crystal	theory	remark	result
Fm-3m Th(100) on Fm-3m ScN(100)	r²SCAN+rVV10 with HSE06 band edges	this method failed a lab check: a barrier's change between two metals on one substrate	electron barrier height -0.15 eV; hole barrier height 1.08 eV
Na(110) on CoSi(001) (FeSi structure)	r²SCAN+rVV10	-	W_sep 1.36 J m⁻²; work of adhesion Wad (at most 2γ_metal) 0.53 J m⁻²; wetting angle θ 0 deg; interface spacing 2.22 Å